First-principles data

[rev-vdW-DF2] CaPbZn2O2S2 (P3m1): average volume per atom = 18.4 Å³/atom
[DFT (PBEsol)] GeSiO4 (Cc, No. 9): average volume per atom = 18.5 Å³/atom